crystal, symmetry, case, functional, remark, result
moncheite (PtTe2), -, "Fe at the Pt position (Fe_Pt), 1/9 substitution", HSE12, -, density of states within about 0.4 eV of the Fermi energy 0.161 states/eV per atom
(001)-oriented ReTe2 surface, "Pa-3, #205", d_slab = 6.5 Å, vdW-DF2, -, WF 4.13 eV
La8P3NS3, "R-3m, #166", "Te at the S position (Te_S), 1/6 substitution", BEEF-vdW, doubtful: it includes the strain energy of another functional's geometry, substitution energy E_sub 1.80 eV
Mg2C3, C2/m, "(010) surface, 7.0 Å film", HSE03, -, calculated band gap 2.14 eV
Ti6CoSb2, "P-62m, #189", "neutral missing Sb atom (v_Sb), pure-element reservoirs, 27-atom supercell", r2SCAN+rVV10, -, ΔEf 4.16 eV
SiO2, "P6_322, #182", "Fe at the Si position (Fe_Si), 1/12 substitution", DFT (PBEsol), -, substitution energy E_sub 6.89 eV
Cs2ZrO3, Cmcm, "Sc substituting for Zr, 1 in 6", DFT (PBEsol), -, substitution energy E_sub 2.83 eV
TiMo3Se8, "Pmm2, #25", "neutral Ti-on-Mo antisite (Ti_Mo) (site 3 of 3), periodic cell with 48 atoms", r2SCAN+rVV10, -, average outward movement of the atoms coordinating the defect site 0.011 angstrom; largest displacement of a host atom 0.080 angstrom
Ba2HfNbO6, "Fm-3m, #225", -, MACE-MPA-0 (machine-learned potential), -, K0 154 GPa
Zr3Ti3SiAs2, P31m, "P substituting for As, 1 in 6", DFT (PBEsol), -, substitution energy E_sub -0.50 eV
HfZrSn2S8, "C2/m, #12", -, optB88-vdW, doubtful: the gap is so narrow that the bands may be inverted, effective mass of electrons 0.18 m_e
BaMnFeP2, -, "(100) film, about 8 Å thick", hybrid DFT (HSE06), doubtful, WF 3.42 eV
(110)-oriented TaRuCoGa surface, "F-43m, #216", d_slab = 6.4 Å, DFT (r2SCAN), -, magnetization M 0.24 μB/atom
AtBr2Cl, "Cmc2_1, #36", -, r2SCAN+D3(BJ), doubtful: it relaxed to a cell whose proportions differ from the given one's by over 8%, "relative permittivity εr (electronic contribution, averaged over directions) 5.414; directionally averaged long-wavelength refractive index 2.327"
Mn4FePtNi4, -, "(110) film, about 9 Å thick (on the ordered crystal's own axes), with Co for the outermost Mn", hybrid DFT (HSE06), -, calculated band gap 0.00 eV
MnPd3Pt2, C2, -, r2SCAN+rVV10, not the ground state, average volume per atom 14.8 Å³ per atom
(001)-oriented Mg2LaY2 surface, "Cmcm, #63", d_slab = 11.0 Å, r2SCAN+SOC, doubtful: it includes the strain energy of another functional's geometry, surface formation energy 0.93 J/m2
Ca4HfNb3N8, "R-3m, #166", "neutral H interstitial (H_i), pure-element reservoirs, 32-atom supercell", hybrid DFT (HSE06), doubtful: it includes the strain energy of another functional's geometry, ΔEf 1.05 eV
Y4N2Br3Cl3, "Cm, #8", -, hybrid DFT (HSE06), doubtful: it includes the strain energy of another functional's geometry, enthalpy of mixing ΔH_mix from the C2/m end members Y2NCl3 and Y2NBr3 -0.245 meV per atom
MgScNi4, "F-43m, #216", "neutral missing Ni atom (v_Ni), periodic cell with 24 atoms", DFT (r2SCAN), -, density of states within about 0.4 eV of the Fermi energy 0.839 states/eV per atom
wurtzite-stannite Ag2HgGeS4, -, -, MACE-MPA-0 (machine-learned potential), -, average volume per atom 23.9 Å³ per atom
K3AlO3, "C2/m, #12", "neutral missing Al atom (v_Al), periodic cell with 28 atoms", hybrid DFT (HSE06), -, calculated maximum bandgap in the neighbourhood of the Fermi energy 1.834 eV; calculated E_LUMO − E_HOMO 1.703 eV; net spin magnetisation per cell 3 μB; largest local magnetic moment (spin contribution) 0.923 μB
MnCo3PtNi3, "Pmm2, #25", "Pd at the Pt position (Pd_Pt), 1/4 substitution", DFT-LDA, doubtful: it includes the strain energy of another functional's geometry, substitution energy E_sub 0.46 eV
LiSbF6, "R-3, #148", -, hybrid DFT (HSE06), -, calculated maximum bandgap in the neighbourhood of the Fermi energy 7.668 eV; calculated E_LUMO − E_HOMO 7.668 eV